Calculations on an O vacancy with added NH near the interface of amorphous HfO2 on amorphous In2O3 (2.4 Å into the amorphous In2O3 from interface 1) with DFT (r2SCAN) (remark: one site in one model; shallow levels aren't counted; the passivant doesn't stay bonded at the defect; includes a wider rearrangement of the stack; its depth differs with its charge) yield a stable charge with the Fermi level at the VBM of amorphous In2O3 of 4 e and a stable charge with the Fermi level at the CBM of amorphous In2O3 of 0.00 e.